At the r2SCAN+rVV10 level, Ga2Te3 [Cc] shows a single-crystal elastic constant C46 of -6.7 GPa. At the r2SCAN+rVV10 level, Y<sub>4</sub>BiTeSe<sub>2</sub> [P2/m, no. 10] shows a single-crystal elastic constant C44 of 61.3 GPa, a single-crystal elastic constant C55 of 61.2 GPa, a single-crystal elastic constant C66 of 43.2 GPa, a single-crystal elastic constant C15 of -26.3 GPa, a single-crystal elastic constant C25 of 26.5 GPa and a single-crystal elastic constant C35 of 0.0 GPa. At the r2SCAN level, MnRhZn [Cm, no. 8] shows a single-crystal elastic constant C44 of 110 GPa, a single-crystal elastic constant C55 of 62.7 GPa, a single-crystal elastic constant C66 of 102 GPa, a single-crystal elastic constant C15 of 19.1 GPa, a single-crystal elastic constant C25 of 0.4 GPa and a single-crystal elastic constant C35 of -10.9 GPa. At the r2SCAN level, jarlite-type Na<sub>2</sub>Sr<sub>7</sub>Al<sub>6</sub>F<sub>34</sub> shows a single-crystal elastic constant C46 of -1.1 GPa.